Calculated properties

compound; symmetry; case; functional; remark; result
Co7Ge4; P-6m2, No. 187; -; AM05; -; "density of states within about 0.4 eV of the Fermi level 1.117 states/eV per atom; spin polarisation near the Fermi level -22.45 %; largest spin moment on one atom 0.830 μB"
AlN6Sc5; C2/m, No. 12; -; DFT (PBEsol); -; "shear modulus (Hill average) 160.5 GPa; Young's modulus (Hill average) 386.4 GPa; Poisson's ratio (Hill average) 0.203; longitudinal speed of sound in a polycrystal 9.966 km/s; transverse speed of sound in a polycrystal 6.082 km/s; elastic Debye temperature 907.3 K"
CMoTi; P3m1, No. 156; +0.5% uniaxial strain parallel to [0001]; DFT (PBE); -; volume 13 Å³/atom
Li2CS3; C2/m; -; DFT (PBE); -; mean electron effective mass 0.87 m_e
N5Nb2RuZr2; R3m, No. 160; -; r2SCAN+rVV10; doubtful: it includes the strain energy of another functional's geometry; formation energy -1.3 eV/atom
NbAlN2; P-3m1; -1.2% biaxial strain in the (0001) plane; DFT-LDA; doubtful; mean Fermi velocity 4.572 10⁵ m/s
ordered GaTe0.5Se0.5; R3m, No. 160; (0001) plane strained biaxially by -3.6%; DFT-LDA; without LO-TO splitting; highest zone-center phonon frequency 314 cm-1
cubic perovskite BaO3Zr; -; -2.4% uniaxial strain parallel to [110]; DFT (PBEsol); doubtful; hole mass (harmonic mean over directions) 1.171 m_e